We ran PBEsol on CsRb2AsF6 (R3, No. 146) (using the CsRb2SbF6 cell parameters) (remark: without LO-TO splitting) and found that its highest Γ-point phonon frequency is 463 1/cm.